Computed values

## Ba$_{2}$PSbSn(010) surface [P2$_{1}$/m, no. 11], 9.2 Å thick film
HSE06 hybrid DFT results
average nearest-neighbor distance: 2.830 Å
film thickness measured between the outermost atomic centers: 7.447 Å
separation of the closest pair of atoms: 2.458 Å

## CsRbSbTl(100) surface [Imm2, no. 44], 6.9 Å thick film
DFT (PBEsol) results
remark: doubtful: the gap is so narrow that the bands may be crossed or inverted
theoretical min. direct gap: 0.042 eV

## Fe$_{2}$NpSi$_{2}$(100) surface [I4/mmm, no. 139], 3.9 Å thick film
PBEsol+SOC results
remark: doubtful
mean density of states in a window of roughly ±0.2 eV centred on E$_{F}$: 1.082 states/eV per atom
maximum local spin moment: 1.038 Bohr magnetons
highest atom-resolved orbital moment m$_{L}$ in absolute value: 0.512 Bohr magnetons

## CaCo$_{2}$PSi [I4mm, no. 107]
r2SCAN meta-GGA results
unit cell dimension a: 3.802 Å
lattice parameter c: 9.793 Å
density: 5.091 g cm⁻³
average nearest-neighbor distance: 2.375 Å
separation of the closest pair of atoms: 2.220 Å